{"compound": "shorted PbZr0.5Ti0.5O3-based FeCAP (P4mm phase, (001) orientation) with Cr(001) electrodes", "system": "16 cation planes thick, ending in (Zr,Ti)O2 below and PbO above, ordered alloy, bcc Cr strained to fit the film, abrupt single-domain model, polarized toward the top interface", "method": "r2SCAN+rVV10", "remark": "not checked against measurements; sensitive to spin", "D (mid-film) [μC/cm2]": 83.6}
{"compound": "(111)-oriented polar orthorhombic Hf0.5Zr0.5O2 (space group Pca2_1) between short-circuited (0001)-oriented ruthenium electrodes", "system": "6 cation planes thick, ordered alloy, hcp Ru strained to fit the film, abrupt single-domain model, polarization counted from cubic fluorite, with Mo in place of all the outermost cations and 1 O added for each outermost cation at its top interface, polarized toward the top interface", "method": "r2SCAN+rVV10", "remark": "not checked against measurements; rough, as the potential in the film isn't linear; the film became distorted at an interface", "D (mid-film) [μC/cm2]": 43.2}
{"compound": "shorted PbZr0.5Ti0.5O3-based FeCAP (P4mm phase, (001) orientation) with Au(001) electrodes", "system": "16 cation planes thick, ending in (Zr,Ti)O2 below and PbO above, ordered alloy, fcc Au strained to fit the film, abrupt single-domain model, polarized toward the top interface", "method": "r2SCAN+rVV10", "remark": "not checked against measurements; sensitive to the k-mesh", "D (mid-film) [μC/cm2]": 73.6}
{"compound": "wurtzite GaN (0001) film sandwiched between short-circuited IrO2-terminated SrIrO3(001) electrodes", "system": "8 cation planes, cubic perovskite SrIrO3 adopting the film's in-plane lattice, monodomain film", "method": "r2SCAN+rVV10", "remark": "not checked against measurements; an electrode reconstructed; an interface reacted; sensitive to spin", "D (mid-film) [μC/cm2]": 132.8}